1. α-Al2O3 in R-3c, vacancy of O next to a vacancy of O, net spin 1 μB at charge +3 and 0 μB at charge +2: DFT (r2SCAN) (remark: one charge is never the lowest (negative U); the pair isn't bound at some charges; this method missed its lab check) (3+/2+) thermodynamic transition level above the valence band edge 1.94 eV, (3+/2+) thermodynamic transition level below the conduction band edge 5.21 eV